First-principles data

Calculations on O vacancy with 2 added H atoms near the amorphous SiO$_{2}$/amorphous InGaZnO$_{4}$ interface (5.6 Å into the amorphous SiO2 from interface 1) with hybrid DFT (HSE06) (remark: one site in one model; a metastable level; the passivant doesn't stay bonded at the defect; this method missed its lab check) yield a transition level above valence band of amorphous InGaZnO4 (+3/+2) of 0.99 eV.
Calculations on extra H atom at an interstitial site near the amorphous Al$_{2}$O$_{3}$/amorphous InGaZnO$_{4}$ interface (0.4 Å into the amorphous InGaZnO4 from interface 2, bonded to 1 O at charge +1, bonded to 1 In at charge -1) with hybrid DFT (HSE06) (remark: one site in one model; one charge is only metastable; the glass itself may hold the carrier; its depth differs with its charge; this method missed its lab check) yield a transition level above valence band of amorphous InGaZnO4 (+1/-1) of 3.54 eV, a transition level below conduction band of amorphous InGaZnO4 (+1/-1) of -0.92 eV, a transition level above valence band of amorphous Al2O3 (+1/-1) of 3.42 eV and a transition level below conduction band of amorphous Al2O3 (+1/-1) of 2.02 eV.